DFT results

Compound	Symmetry	Case	Functional	Result
ZrHfN	Cmmm	(100) surface plane, thickness t = 7.5 Å	r²SCAN	average distance from each atom to its closest neighbor 2.212 Å; slab thickness d between the centres of the outermost atoms 6.495 Å; min. internuclear distance 2.149 Å
In5N2P3	Imm2	(100) surface, 3.9 Å film	GGA-PBEsol	average distance from each atom to its closest neighbor 2.239 Å; slab thickness d between the centres of the outermost atoms 3.382 Å; min. internuclear distance 2.065 Å
NiS	Fm-3m	(001) surface, 18.6 Å film	GGA-PBEsol	average distance from each atom to its closest neighbor 2.199 Å; slab thickness d between the centres of the outermost atoms 17.87 Å; min. internuclear distance 2.139 Å
BiSbTe$_{3}$	R3m	free-standing 2D crystal, 2-layer slab	PBE+D3(BJ)	average distance from each atom to its closest neighbor 3.056 Å; out-of-plane distance between the outermost atoms 17.57 Å; avg. interlayer spacing 10.11 Å
ThCr2Si2-type Co$_{2}$SrP$_{2}$	-	(101) surface plane, thickness t = 3.5 Å	GGA-PBEsol	average distance from each atom to its closest neighbor 2.315 Å; slab thickness d between the centres of the outermost atoms 2.408 Å; min. internuclear distance 2.127 Å
Al$_{2}$Sn	P6$_{2}$22	(0001) surface plane, thickness t = 13.0 Å	GGA-PBEsol	average distance from each atom to its closest neighbor 2.873 Å; slab thickness d between the centres of the outermost atoms 10.70 Å; min. internuclear distance 2.819 Å
Mn$_{2}$V$_{2}$O$_{7}$ (manganese pyrovanadate)	C2/m	(010) surface plane, thickness t = 8.5 Å	DFT-LDA	average distance from each atom to its closest neighbor 1.757 Å; slab thickness d between the centres of the outermost atoms 7.274 Å; min. internuclear distance 1.689 Å
HfO2	Pbca	(001) surface, 10.1 Å film	r²SCAN	average distance from each atom to its closest neighbor 2.029 Å; slab thickness d between the centres of the outermost atoms 9.258 Å; min. internuclear distance 1.949 Å
Sc$_{6}$Se$_{3}$Te$_{4}$S$_{2}$	-	free-standing 2D crystal	GGA-PBEsol	average distance from each atom to its closest neighbor 2.637 Å; out-of-plane distance between the outermost atoms 6.559 Å; a-axis length 6.779 Å; cell parameter along the b axis 11.76 Å; mean interatomic distance between tellurium and its 3 nearest neighbouring atoms 2.877 Å; mean interatomic distance between sulfur and its 3 nearest neighbouring atoms 2.632 Å
Ru$_{2}$NbTi	-	slab cut parallel to the (110) plane, ca. 9 Å thick, outermost ruthenium exchanged for cobalt	GGA-PBEsol	average distance from each atom to its closest neighbor 2.530 Å; out-of-plane distance between the outermost atoms 6.489 Å; shortest interatomic distance between a substituted site and the remainder of the film 2.418 Å
Al$_{2}$PSb	R3m	(11-20) surface plane, thickness t = 6.2 Å	GGA-PBEsol	average distance from each atom to its closest neighbor 2.425 Å; slab thickness d between the centres of the outermost atoms 4.915 Å; min. internuclear distance 2.325 Å
ZnMnTe$_{2}$	Pnnm	(001) surface plane, thickness t = 8.3 Å	DFT-LDA	average distance from each atom to its closest neighbor 2.683 Å; slab thickness d between the centres of the outermost atoms 8.499 Å; min. internuclear distance 2.677 Å
NiCoSi$_{4}$	-	slab cut parallel to the (11-20) plane, ~9 Å thick ({110} of the parent cubic lattice), outermost Co replaced by Ir	GGA-PBEsol	average distance from each atom to its closest neighbor 2.304 Å; out-of-plane distance between the outermost atoms 7.732 Å; shortest interatomic distance between a substituted site and the remainder of the film 2.367 Å
CdPbS$_{2}$	Pmn2$_{1}$	(100) surface plane, thickness t = 3.9 Å	GGA-PBEsol	average distance from each atom to its closest neighbor 2.550 Å; slab thickness d between the centres of the outermost atoms 1.882 Å; min. internuclear distance 2.504 Å
W$_{2}$GeSi	P-6m2	(11-20) surface plane, thickness t = 6.3 Å	GGA-PBEsol	average distance from each atom to its closest neighbor 2.503 Å; slab thickness d between the centres of the outermost atoms 5.309 Å; min. internuclear distance 2.497 Å
TiW3	C2/m	(100) surface, 4.5 Å film	r²SCAN	average distance from each atom to its closest neighbor 2.593 Å; slab thickness d between the centres of the outermost atoms 2.237 Å; min. internuclear distance 2.562 Å